Simulation summary

1. MnAsSe2S2 [P-1]: MACE-MPA-0 (machine-learned potential) (remark: doubtful: it includes the strain energy of another functional's geometry) excess enthalpy over a mechanical mixture of C2/m MnAsSe4 and C2/m MnAsS4 -3.927 meV atom⁻¹